First-principles data

| Formula | Symmetry | Case | Functional | Remark | Result |
|---|---|---|---|---|---|
| hexagonal Ti3Mo3Ge2Si (10-10) | P-62m | slab thickness = 18.1 Å | LDA | doubtful: it includes the strain energy of another functional's geometry | specific surface energy 2.4 J/m2 |
| triclinic In6Ga2PNAs6 | P1 | - | r2SCAN | - | mean atomic volume 25 Å^3/atom |
| Ta3TiV2C6 | P3m1 | Si substituting for C (site 2 of 6), 1 in 24 | r2SCAN | - | a-axis length 3.105 Å; length of lattice vector c 15.08 Å; doped-site bond distance d_avg, averaged over the 6 nearest neighbours 2.367 Å; volume change per atom 2.346 % |
| cubic ThRhSb (1 1 0) | F-43m | slab thickness = 11.7 Å | HSEsol | - | ionization potential (IP) 3.8 eV |
| Cs2Rb2Na4SeS3 | I4mm | - | MACE-MPA-0 (machine-learned potential) | - | mean atomic volume 31 Å^3/atom |
| tetragonal FrLiTe | P4/nmm | - | r2SCAN | - | mean atomic volume 37 Å^3/atom |
| orthorhombic In3Al2P3As2 (1 0 0) | Imm2 | slab thickness = 6.1 Å | PBEsol | - | ionization potential (IP) 5.1 eV |
| tetragonal NbIr8 | I4/mmm | - | PBEsol | - | B0 364 GPa |
| In2CoNiSb2 | - | (11-20) film, around 9 Å thick, {110} surface in the parent cubic setting, substitutional Cu on the outermost Co sites | WC | - | D(E) averaged from about 0.2 eV below to about 0.2 eV above EF 0.376 states/eV per atom |
| tetragonal La2Pd4As3P | P-4m2 | neutral missing Pd atom (site 3 of 3), pure-element reservoirs, 40-atom supercell | optB88-vdW | doubtful: it includes the strain energy of another functional's geometry | defect formation energy 1.0 eV |
| tetragonal ordered PbS0.6Se0.4 (1 1 0) | I4/mmm | slab thickness = 12.0 Å | HSE06 | - | EA 2.9 eV |
| tetragonal La2Pt4Al3Si | P-4m2 | Au atom occupying a Pt lattice site (site 1 of 3), 1 of 16 replaced | AM05 | - | D(E) averaged from about 0.4 eV below to about 0.4 eV above EF 0.602 states/eV per atom |
| tetragonal bismuth orthoniobate (1 0 1) | I4_1/a | slab thickness = 9.6 Å | MACE-MPA-0 (machine-learned potential) | - | specific surface energy 0.4 J/m2 |
| TaNb5C3Se6 | Cm | - | r2SCAN-L | - | computed band-gap energy 0.0 eV |
| monoclinic In2Ga3N3As2 (0 1 0) | Cm | slab thickness = 5.4 Å | HSE06 | - | computed band-gap energy 1.5 eV |
| Zr2NiAsP | P63/mmc | - | PET-OMat-S (machine-learned potential) | without LO-TO splitting | maximum zone-center phonon frequency (no LO-TO splitting) 423 cm-1 |